Simulation summary

compound & symmetry & functional & remark & result \\
\hline
dilute Sn in Cu (390 °C, −0.3 GPa) & - & PBEsol barriers and modes in the five-frequency model & positive pressure is hydrostatic tension & log10 of the solute's D in cm²/s -15.70 \\
monoclinic BaSi7N10 & No. 7 & r2SCAN & - & density 3.69 g/cm³; energy above competing phases -23 meV/atom; cohesive energy 5.93 eV/atom \\